Simulation summary

transition-state theory on r2SCAN+rVV10 predicts that (cyclopentadienyl)tris(dimethylamido)hafnium adsorbed on a full inhibitor layer of CF3COOH (bound by CF3COOH + OH* → C2O2F3* + H2O; 4.2 per nm²), less one molecule per cell, on amorphous HfO2 film surface with an areal OH density of 6.7/nm² (1.19 nm² surface unit cell) (remark: not checked against measurements; one patch of a glass that a learned potential made; with estimated vibrations) has a base-10 logarithm of the Arrhenius A factor for non-dissociative desorption in s⁻¹ at 250 °C of 19.1.